Within PBE+D3(BJ), the neutral S vacancy (V_S) in NbWS2Se2 in P-6m2 (24 atoms per supercell) (remark: doubtful) is found to have a density of states within about 0.4 eV of the Fermi energy of 0.312 states/eV per atom.
A neutral B interstitial in ZrTiN2 in R-3m (28-atom cell) was studied in PBEsol, where its density of states within about 0.4 eV of the Fermi energy equals 0.365 states/eV per atom.